First-principles data

gaseous RuI(CO), name: carbonyliodoruthenium by ωB97M-V//ωB97X-D3(BJ) (remark: a ground state's spin is unsure) => cation relaxation energy (E_relaxed − E_neutral geometry) -0.59 eV, energy change of the anion on relaxation from the neutral geometry -0.17 eV
a-Si3N4 with 4.3 NH2/nm² and 4.3 NH/nm², reaction MoO2Br2 → MoO2Br2* (in which the surface's Si-N bond parts) at a full inhibitor layer of acetylacetone (enol) (bound by Hacac + NH2* → C5H7O2* + NH3; 3.4 per nm²), less one molecule per cell,, at a gas pressure of 10 Pa, in a 1.16 nm² simulation cell by transition-state theory on rev-vdW-DF2//r²SCAN+rVV10 (remark: not checked against measurements; an unconfirmed saddle; its edge-sharing tetrahedra may be unusually reactive; one patch of a glass that a learned potential made; the slab has a lower form; with estimated vibrations) => log k (base 10, k in s⁻¹) for the surface reaction from the adsorbed state at 400 °C -1.7
gaseous Co(OH)2, name: dihydroxocobalt by binary-encounter-Bethe (BEB) theory on Hartree-Fock orbitals with an ωB97M-V threshold (remark: not checked against measurements; Hartree-Fock's electronic state may differ from DFT's) => 10 eV total electron ionisation (EI) cross-section 0.00443 Å², 12 eV total electron ionisation (EI) cross-section 0.0797 Å², 15 eV total electron ionisation (EI) cross-section 0.596 Å², 20 eV total electron ionisation (EI) cross-section 1.77 Å², 30 eV total electron ionisation (EI) cross-section 3.72 Å², 50 eV total electron ionisation (EI) cross-section 5.65 Å²
OH adsorbed on a free monolayer of MoS2, with one top S in 16 missing, coverage 0.72 per nm², intact by r²SCAN+rVV10 (remark: not checked against measurements) => E_ad (negative values indicate attraction to the surface) -3.86 eV
solid Hf(C5Me5)(BH4)3, P-1 molecular solid, 2 f.u. in each primitive cell, hypothetical packing borrowed from the analogous zirconium compound by r²SCAN-D4//rev-vdW-DF2 (remark: the same calculation in rev-vdW-DF2 missed its lab check on differences between like compounds) => sublimation energy excluding zero-point and thermal contributions 87.3 kJ mol⁻¹, ΔH_sub(298 K) estimated as ΔE_static − 2RT 82.4 kJ mol⁻¹, D4 contribution to ΔE_sub (static) 56.1 kJ mol⁻¹
SiMe3(NMe2) adsorbed on bare α-quartz SiO2(0001), closed by siloxane bridges, molecular adsorption, coverage 0.70 nm⁻² by r²SCAN+rVV10 (remark: not checked against measurements) => E_ad (negative values indicate attraction to the surface) -0.52 eV
amorphous MoO3 with 4.1 OH per nm² (a model of molybdenum's native oxide), bis(acetylacetonato)dicarbonylruthenium adsorbed, 1.46 nm² cell by r²SCAN+rVV10 (remark: not checked against measurements; one patch of a glass that a learned potential made) => adsorption energy for molecular (undissociated) adsorption, negative if favorable -1.25 eV
hydroxylated (-111) surface of monoclinic ZrO2, bearing 4.5 bridging OH groups per square nanometre, reaction O-H* + SiMe3(NMe2) → O-SiMe3* + HNMe2 (first ligand exchange), cell cross-section 1.33 nm² parallel to the surface by RPBE//r²SCAN+rVV10 (remark: not checked against measurements) => adsorption energy before reaction, E(adsorbed) − E(separated) 0.20 eV, net reaction energy including product desorption, from separated reactants to separated products -0.34 eV, energy change from separated reactants to products still adsorbed on the surface -0.06 eV, desorption energy of the gaseous product -0.29 eV
gas-phase dissociative ionization e⁻ + SiMe3(dmae) → SiMe3⁺ + dmae + 2 e⁻, dmae: 2-dimethylaminoethoxo by PBE0-D3(BJ)//ωB97X-D3(BJ) (remark: not checked against measurements) => E_th (thermochemical, 0 K) 10.90 eV
Sc solute atom at the Σ9 (114) symmetric tilt grain boundary about the [1-10] axis in body-centred cubic Mo, Mo-site substitution at the loosest site, GB area per solute 0.84 nm² by r2SCAN meta-GGA (remark: this method missed its lab check) => dopant or impurity segregation energy, bulk Mo substitutional site as zero (negative if trapped) -1.38 eV
bare a-InGaZnO4 surface, surface O atom (bonded to H, Zn, In and Ga; donating an H bond to O; 1.9 Å below the adsorbate-free surface's top heavy atom) beside reacted H2O (split into OH (on Ga and In) and H (on O)), at a coverage of 0.86/nm² by PBEsol ΔSCF on r²SCAN+rVV10 geometries (remark: its lab check passed, but had no case like this; one small patch, and a learned potential made the glass; other products may be lower) => E_B(O 1s) (adsorbate-free surface E_vac = 0, calibrated to one experimental line) 537.45 eV, O 1s chemical shift referenced to the substrate's own O 1s line 1.37 eV
Si0.5Ge0.5(100) (2×1) reconstruction with one Cl on each atom of the dimers, etch step (*Si)2(*SiCl)GeCl → the surface without it + GeCl2(g) (GeCl2 leaving, with its neighbour's Cl), one Ge at the site coordinated before the step to Cl at 2.16 Å and Si at 2.40, 2.41 and 2.46 Å, 1.22 nm² simulation cell by rev-vdW-DF2//r²SCAN+rVV10 (remark: r2SCAN+rVV10 missed its lab check on barriers; for the first to leave a perfect terrace; one random arrangement of the alloy; other bonds change too; the products lie above the transition state; the saddle covers only part of the step; the saddle may be that of another motion) => activation energy 3.20 eV, maximum energy climb along the path through desorption, from any state to a later one 3.60 eV
bare TiN(100), Si atom (bonded to O and 3 C) of intact adsorbed SiMe3(OEt), coverage 0.86 per nm² by r²SCAN ΔSCF on r²SCAN+rVV10 geometries (remark: its lab check passed, but had no case like this; the hole is probably overscreened in this small cell) => Si 2p3/2 XPS peak position on a Fermi-referenced binding-energy scale calibrated with one measured line 102.92 eV
gas-phase reaction e + TeO2Cl2 → TeO2Cl⁺ + Cl + 2e with rearrangement of the fragment ion by B2GP-PLYP-D3(BJ)//ωB97X-D3(BJ) (remark: not checked against measurements) => E_th (thermochemical, 0 K) 11.53 eV
Er-substituted Pbca Hf0.5Zr0.5O2 (antipolar orthorhombic), Er/(all cations) = 6.25%, compensating O vacancy site fraction = 1.56%, σ = 0, single SQS configuration, Hf15Zr15Er2O63 by r2SCAN meta-GGA (remark: not checked against measurements) => shortest pseudocubic lattice parameter 5.042 Å, intermediate pseudocubic lattice constant 5.107 Å, max(a_pc, b_pc, c_pc) 5.261 Å
reaction TaCp(CO)4(g) + Si2Cl6(g) + 11/2 H2(g) → TaSi2(s) + 5/2 C2H4(g) + 4 CO(g) + 6 HCl(g) by rev-vdW-DF2 (remark: this method missed its lab check, putting depositions too far uphill) => ΔE_el for the reaction 6.87 eV, ΔG_rxn (200 °C, each gas at 1 bar) 3.06 eV, ΔG_rxn (300 °C, each gas at 1 bar) 2.24 eV, ΔG_rxn (400 °C, each gas at 1 bar) 1.45 eV